crystal	space group	system	method	remark	vertical emission energy for recombination of a conduction band electron with the defect in charge state +1 [eV]
monoclinic ZrO2	P21/c	Cr on Zr's site, net spin 1 μB at charge +1 and 2 μB at charge 0	HISS	such values missed their lab check	3.73